Formula; Theory; Remark; Result
P4₂/mnm CoGa₃ (100)/F-43m AlAs (100) stack; r2SCAN+rVV10; -; "shortest distance across 2.33 Å; interface dipole -0.30 eV"
P6₃/mmc V₂AlC (0001)/C2/m Ga₄GeO₈ (20-1) Schottky contact; r2SCAN+rVV10 with HSE06 band edges; this method failed a lab check: a barrier's change between two metals on one substrate; "electron barrier 0.48 eV; hole barrier 3.77 eV"
P4/ncc Sr₃SiO₅ (101)/Cmc2₁ Ag₂GeS₃ (100) heterojunction; r2SCAN+rVV10 with HSE06 band edges; -; "valence offset (film less substrate) -0.60 eV; conduction offset (film less substrate) 3.40 eV"
largely disordered Lu on amorphous HfO2 with 4.5 O/nm² between them; r2SCAN with HSE06 band edges; "a learned potential made the glass; doubtful"; hole barrier 4.568 eV
Ag (111)/β-silicon nitride-structured Si₃N₄ (10−10) interface; r2SCAN+rVV10; this method failed its lab check; "work of separation 1.50 J/m²; work of adhesion (at most twice the metal's surface energy) 1.50 J/m²; contact angle 78 degrees"
I4₁/amd Mg₂NF (001)/P4mm PbTiO₃ (210) heterojunction; r2SCAN+rVV10 with HSE06 band edges; -; "valence offset (film less substrate) 0.58 eV; conduction offset (film less substrate) 1.39 eV"
P2₁/c Co₂Al₉ (001)/P2₁3 FeSi (100) Schottky contact; r2SCAN+rVV10 with HSE06 band edges; this method failed a lab check: a barrier's change between two metals on one substrate; "electron barrier 0.80 eV; hole barrier 0.66 eV"
ScSi contact to Si (111), with interfacial Ti; r2SCAN with HSE06 band edges; this method failed its lab check; "electron barrier 0.39 eV; hole barrier 0.73 eV"